DFT results

## H/Si(100)-(2×1) (1 H per dimer atom, then H → Br at 5.1 nm⁻²), recoil ejection of SiBr from the surface, surface-normal impulse toward the vacuum on all of SiBr, linked to the slab by 3 Si–Si bonds, its Si located 2.08 Å below the uppermost atom, 1.18 nm² cell at 0 K
HSE06 on r2SCAN geometries results
remark: the same calculation in r2SCAN missed its lab check on differences between elements' cohesive energies
ΔE for removal of neutral SiBr to infinity (all atoms frozen): 6.27 eV

## hydroxylated monoclinic HfO2(001), with 7.6 bridging OH per nm², then modified (added HCl: 0.9 per nm²), recoil ejection of Cl from the surface, 1.06 nm² slab at 0 K, outermost Cl launched along the outward normal, 1 bond to substrate Hf
HSE06 on r2SCAN geometries results
remark: not checked against measurements
E_removal (neutral Cl to infinite separation, unrelaxed): 5.57 eV

## hydroxylated α-Al2O3(1-102), with 4.1 terminal OH and 4.1 bridging OH per nm², recoil ejection of Al(OH) from the surface, whole Al(OH) group kicked along the outward surface normal, 5 Al–O bonds to the surface, group's Al atom 2.26 Å below the topmost atom, 1.22 nm² cell, 0 K
DFT-r2SCAN results
remark: not checked against measurements
ΔE for removal of neutral Al(OH) to infinity (all atoms frozen): 12.46 eV

## H-passivated Si0.5Ge0.5(100)-2×1 (one H on every dimer atom) after an uptake of 2.4 HF/nm², recoil ejection of SiH2 from the surface, whole SiH2 group kicked along the outward surface normal, 2 Si–Ge bonds to the surface, group's Si atom 2.95 Å below the topmost atom, 1.22 nm² cell, 0 K
DFT-r2SCAN results
remark: not checked against measurements
ΔE for removal of neutral SiH2 to infinity (all atoms frozen): 4.76 eV

## OH-bearing amorphous InGaZnO4, rearranged, recoil ejection of Ga from the surface, gallium at a depth of 1.74 Å from the slab's highest atom, attached through 4 Ga–O bonds, recoiling perpendicularly outward, 0 K, 1.16 nm² cell
PBEsol on r2SCAN geometries results
remark: not checked against measurements; a learned potential made the glass
E_removal (neutral Ga to infinite separation, unrelaxed): 11.95 eV

## initially clean Mo(110) surface with N at a coverage of 3.6 × 10¹⁴ cm⁻², recoil ejection of Mo from the surface, outward normal recoil of Mo (10 Mo-Mo, 1 Mo-N surface bonds, depth 1.08 Å below the top atom), cell area 0.84 nm², 0 K
r2SCAN+rVV10 on r2SCAN geometries results
remark: the same calculation in r2SCAN missed its lab check on differences between elements' cohesive energies
E_removal (neutral Mo to infinite separation, unrelaxed): 9.15 eV

## initially bare Al(100), then modified (added F: 0.8 per nm²), recoil ejection of Al from the surface, kick along the outward normal to the Al atom, which has 8 Al-Al and 1 Al-F bonds to the surface and lies 1.16 Å below the highest atom, 1.27 nm² cell at 0 K
PBEsol on r2SCAN geometries results
remark: the same calculation in r2SCAN missed its lab check on differences between elements' cohesive energies
E_removal (neutral Al to infinite separation, unrelaxed): 4.67 eV

## Ge(111), with one H on each top Ge atom, recoil ejection of H from the surface, kick along the outward normal to the H atom, which has 1 H-Ge bond to the surface and is outermost, 1.25 nm² cell at 0 K
RPBE on r2SCAN geometries results
remark: the same calculation in r2SCAN missed its lab check on differences between elements' cohesive energies
E_removal (neutral H to infinite separation, unrelaxed): 2.96 eV